Formula; Symmetry; System; Method; Calculated band-gap energy [eV]; experiment
cubic BaF2; Fm-3m; input structure in space group C2/m; LDA; 6.45; band gap 10.6 eV